Computed values

With HSE06, we obtain for VCo (Pm-3m) a DOS within ~0.4 eV of EF of 0.258 states/eV per atom, a degree of spin polarisation around EF of 61.96 % and a maximum spin magnetic moment on a single atom of 1.852 μB.
Calculations on a neutral native C interstitial in rhombohedral Hf2CN (No. 160) (28-atom host supercell) with optB86b-vdW yield a DOS within ~0.4 eV of EF of 0.298 states/eV per atom.
Calculations on orthorhombic Nb3N (No. 62) with r2SCAN+SOC yield a DOS within ~0.4 eV of EF of 0.473 states/eV per atom.
Calculations on monoclinic Y3CoTe (No. 11) with AM05 yield a DOS within ~0.4 eV of EF of 0.963 states/eV per atom.
With r2SCAN+SOC, we obtain for trigonal Y3AsTe2 (No. 164) a DOS within ~0.4 eV of EF of 0.475 states/eV per atom.
Calculations on an Ir-on-Pt substitution in MoPt2-type WPt2 (substituted fraction x = 1/18) with PBEsol yield a DOS within ~0.4 eV of EF of 0.512 states/eV per atom.
With r2SCAN+SOC, we obtain for Hf2AlGe4 (P-4m2) a DOS within ~0.4 eV of EF of 0.253 states/eV per atom.
With r2SCAN, we obtain for orthorhombic Fe5CoPt4 (No. 47) a DOS within ~0.4 eV of EF of 0.671 states/eV per atom, a degree of spin polarisation around EF of -63.91 % and a maximum spin magnetic moment on a single atom of 3.319 μB.
With OFR2, we obtain for a neutral missing Sb atom in orthorhombic Sn4Sb2TeSe (No. 42) (32-atom host supercell) a DOS within ~0.4 eV of EF of 0.384 states/eV per atom.
With HSE06+D3(BJ), we obtain for a neutral Mo vacancy (site 2 of 3) in Mo3Re2S10 (Cm) (30-atom cell) (remark: doubtful: the average over energy may be far from the value at the Fermi level itself, and can even change the other way) a DOS within ~0.4 eV of EF of 0.128 states/eV per atom.
Calculations on a Co-on-Cu substitution in cubic Pt7Cu (No. 225) (substituted fraction x = 1/4) with r2SCAN yield a DOS within ~0.4 eV of EF of 1.062 states/eV per atom, a degree of spin polarisation around EF of -3.66 %, a net spin magnetic moment per cell of 4.291 μB and a maximum spin magnetic moment on a single atom of 2.320 μB.
Calculations on a Co-on-Pd substitution in rhombohedral Pd2Sn4Sb (No. 166) (substituted fraction x = 1/8) with LDA yield a DOS within ~0.4 eV of EF of 0.509 states/eV per atom.
Calculations on a Cu-on-Pt substitution (13-fold site) in orthorhombic Pt2PdGe (No. 69) (substituted fraction x = 1/16) with r2SCAN+rVV10 yield a DOS within ~0.4 eV of EF of 0.305 states/eV per atom.
With WC, we obtain for cubic CaCu6O8 (No. 225) a DOS within ~0.4 eV of EF of 0.495 states/eV per atom.
With PBEsol, we obtain for a Co-on-Fe substitution in tetragonal UFeAs2 (No. 129) (x_Co = 12.5%) a DOS within ~0.4 eV of EF of 1.625 states/eV per atom and a degree of spin polarisation around EF of 14.81 %.
With r2SCAN, we obtain for Sr substituting for La (12-fold site) in MgLaSn2 (I-42m) (1 in 8) a DOS within ~0.4 eV of EF of 0.318 states/eV per atom.
With LDA, we obtain for a Co-on-Cu substitution in cubic AgCuAl6 (No. 225) (substituted fraction x = 1/4) a DOS within ~0.4 eV of EF of 0.402 states/eV per atom.
Calculations on rhombohedral Sc4IrPt2Zn (No. 166) with r2SCAN yield a DOS within ~0.4 eV of EF of 0.518 states/eV per atom.
Calculations on cubic NbIrCo4 (No. 216) with HSE06 (remark: doubtful: the cells may be in different spin or electronic states, so their differences needn't come from the stated change) yield a DOS within ~0.4 eV of EF of 0.451 states/eV per atom and a degree of spin polarisation around EF of -74.52 %.
With vdW-DF2, we obtain for ikunolite (Bi4S3) (No. 166) a DOS within ~0.4 eV of EF of 0.197 states/eV per atom.
With HSE06, we obtain for a neutral missing Sr atom (16-fold site) in monoclinic Sr3Pd8Au (No. 12) (36-atom host supercell) a DOS within ~0.4 eV of EF of 0.478 states/eV per atom.
With HSE06, we obtain for a neutral Mo vacancy (next to 2 Mo and 6 Ru) in W3Mo3Ru7 (R3m) (52-atom cell) a DOS within ~0.4 eV of EF of 0.762 states/eV per atom.
With r2SCAN, we obtain for a Ba-on-K substitution in cubic K2ScRuO6 (No. 225) (substituted fraction x = 1/8) a DOS within ~0.4 eV of EF of 0.454 states/eV per atom.
With LDA, we obtain for a neutral missing Pt atom (14-fold site) in trigonal Pt3Ni4Ge4 (No. 156) (33-atom host supercell) a DOS within ~0.4 eV of EF of 0.497 states/eV per atom.